r2SCAN meta-GGA gives hexagonal Ca$_5$Ir$_3$O$_{12}$ in #189 a theoretical band gap of 0.00 eV.

HSE06 hybrid DFT gives a random alloy of Gd$_2$Si$_{0.375}$Ge$_{0.625}$O$_5$ in #14 a theoretical band gap of 5.91 eV.